Within AM05, Al4Fe5Cr in No. 123 (under uniaxial strain of +2.25% in the [001] direction) is found to have a density of states within about 0.2 eV of the Fermi level of 1.153 states/eV per atom, a spin polarisation near the Fermi level of -5.02 % and a largest spin moment on one atom of 0.734 μB.

HfTi2S4Se2 in No. 8 (P = 8 GPa) was studied in rev-vdW-DF2, where its density of states within about 0.2 eV of the Fermi level equals 0.227 states/eV per atom.